crystal, space group, case, method, result
tetragonal PbLi₂GeS₄, I4̄2m, -, "an optimally tuned hybrid (PBE-based, with a spin-orbit correction)", calculated difference between the minimum direct gap and the fundamental gap with the optimally tuned hybrid functional 0.04 eV
Bi3Se2S2Cl, C2/m, -, r2SCAN's bands fitted to HSE06's (with spin-orbit coupling), bandgap of the input band structure (HSE06 with SOC) 0.44 eV
Ti3C2Cl2, P-3m1, -, r2SCAN+rVV10, lowest plasma energy ħω_p over all polarisations 0.34 eV
triclinic NbMgC₂O₅, P1̄, -, "r2SCAN, of the electrons alone, at long wavelengths", birefringence Δn 0.351; optical index n 1.905
trigonal SnSbTe, P3̄m1, -, PBEsol, theoretical density 6.58 g/cm3; DOS at the Fermi level 0.15 per eV per atom
orthorhombic tantalum monoboride, Cmcm, -, "PBEsol, quasi-harmonic to first order", "PBEsol coefficient of linear thermal expansion (CLTE) at room temperature, averaged over the three axes 4.8 10⁻⁶/K; average linear thermal expansion coefficient from 300 to 1000 K calculated with PBEsol 5.9 10⁻⁶/K; PBEsol Grüneisen parameter γ at room temperature 1.54"
orthorhombic ordered Mg₀.₂₅Cd₀.₇₅O, Pmn2₁, -, HSE06, formation energy -1.4 eV atom⁻¹
hexagonal BeThC, P6₃/mmc, -, r2SCAN+rVV10, formation energy -0.3 eV atom⁻¹
trigonal Hg₂LiNaAs₂, P3̄m1, "temperature: 300, doping: 20", r2SCAN, "electron conductivity effective mass m*_c (n = 10²⁰ cm⁻³, T = 300 K) 0.18 m0; Fermi surface complexity factor at room temperature for an electron concentration of 10²⁰ cm⁻³ 2.9; conductivity effective mass at a hole concentration of 10²⁰ cm⁻³ and 300 K 0.50 m0; Fermi surface complexity factor at room temperature for a hole concentration of 10²⁰ cm⁻³ 2.6; two-signed thermoelectric power at room temperature 0 μV K⁻¹"
B3 beryllium telluride, -, -, r2SCAN+rVV10, cell volume per atom 22 Å³ per atom
orthorhombic GaAuO₃, Pmma, -, r2SCAN, electronic dielectric constant 5.58
tetragonal RhZr₄As, I422, -, r2SCAN, formation energy -0.8 eV atom⁻¹